DFT results

* tetragonal Cu2O4PdTl (I4/mmm, #139): r2SCAN+rVV10 max. AM spin splitting 0.64 eV, mean altermagnetic spin-splitting energy ⟨ΔE⟩ 0.113 eV, E(lowest non-altermagnetic order) − E(lowest altermagnetic order) 1.9 meV per magnetic atom
* perovskite FeO3Y: DFT-r2SCAN max. AM spin splitting 0.08 eV, mean altermagnetic spin-splitting energy ⟨ΔE⟩ 0.017 eV, E(lowest non-altermagnetic order) − E(lowest altermagnetic order) 35.8 meV per magnetic atom
* orthorhombic CoO3Te (Pnma, #62): r2SCAN+U max. AM spin splitting 0.14 eV, mean altermagnetic spin-splitting energy ⟨ΔE⟩ 0.024 eV, E(lowest non-altermagnetic order) − E(lowest altermagnetic order) 0.3 meV per magnetic atom
* monoclinic HMnO3Sb (Cc, #9): r2SCAN+U max. AM spin splitting 0.23 eV, mean altermagnetic spin-splitting energy ⟨ΔE⟩ 0.047 eV, E(lowest non-altermagnetic order) − E(lowest altermagnetic order) 6.2 meV per magnetic atom